Calculated properties

| crystal | symmetry | functional | result |
|---|---|---|---|
| Cu$_{2}$ZnCl$_{4}$ | I$\bar{4}$, No. 82 | HSE06 under pressure (with r2SCAN+rVV10's cells and pressures) | HSE06 gap's slope with the logarithm of the volume -1.17 eV; least direct HSE06 gap's slope with the logarithm of the volume -1.17 eV |
| Rb$_{2}$AgIrBr$_{6}$ | P$\bar{3}$m1, No. 164 | HSE06 under pressure (with r2SCAN+rVV10's cells and pressures) | HSE06 gap's slope with the logarithm of the volume 2.49 eV; least direct HSE06 gap's slope with the logarithm of the volume 2.51 eV |
| Ga$_{2}$SiSe$_{4}$ | I222, No. 23 | HSE06, on r2SCAN's cells | HSE06 gap's slope with the logarithm of the volume 4.02 eV; HSE06 gap's slope with pressure -216.6 meV per GPa |
| Cs3OCl | Cmcm | HSE06 under pressure (with r2SCAN's cells and pressures) | HSE06 gap's slope with the logarithm of the volume -2.28 eV; least direct HSE06 gap's slope with the logarithm of the volume -2.12 eV |
| CsLiThSe$_{3}$ | Cmcm, No. 63 | HSE06, on r2SCAN's cells | HSE06 gap's slope with the logarithm of the volume 1.07 eV; HSE06 gap's slope with pressure -46.0 meV per GPa |
| K$_{2}$NaS$_{3}$ | Amm2, No. 38 | HSE06 under pressure (with r2SCAN+rVV10's cells and pressures) | HSE06 gap's slope with the logarithm of the volume 0.57 eV; least direct HSE06 gap's slope with the logarithm of the volume 0.06 eV |
| Cs2Se | Fm-3m | HSE06 under pressure (with r2SCAN+rVV10's cells and pressures) | HSE06 gap's slope with the logarithm of the volume -2.07 eV; least direct HSE06 gap's slope with the logarithm of the volume -3.80 eV |
| Cs$_{4}$CuAlTe$_{4}$ | I222, No. 23 | HSE06 under pressure (with r2SCAN's cells and pressures) | HSE06 gap's slope with the logarithm of the volume -3.34 eV; least direct HSE06 gap's slope with the logarithm of the volume -3.42 eV |
| Zn$_{7}$In$_{11}$Sn$_{7}$P$_{25}$ | P1, No. 1 | HSE06, on r2SCAN's cells | HSE06 gap's slope with the logarithm of the volume -5.65 eV; HSE06 gap's slope with pressure 79.5 meV per GPa |
| Ca$_{2}$Sn | Pnma, No. 62 | HSE06 under pressure (with r2SCAN's cells and pressures) | HSE06 gap's slope with the logarithm of the volume 4.47 eV; least direct HSE06 gap's slope with the logarithm of the volume 4.47 eV |
| Cs$_{4}$CdSe$_{3}$ | P$\bar{6}$, No. 174 | HSE06, on r2SCAN's cells | HSE06 gap's slope with the logarithm of the volume -1.27 eV; HSE06 gap's slope with pressure 128.8 meV per GPa |
| AgAuF$_{4}$ | I4/mcm, No. 140 | HSE06 under pressure (with r2SCAN's cells and pressures) | HSE06 gap's slope with the logarithm of the volume 5.14 eV; least direct HSE06 gap's slope with the logarithm of the volume 5.10 eV |